Computed values

Calculations on Rh on Pt's site at the intrinsic stacking fault on (111) in Pt (Fm-3m, No. 225) with r2SCAN meta-GGA (remark: not checked against measurements; this method probably overstates the magnetism) yield an E_seg at the site nearest the fault plane, negative for binding of 0.018 eV and an E_seg at the most stable site near the fault, negative for binding of -0.019 eV.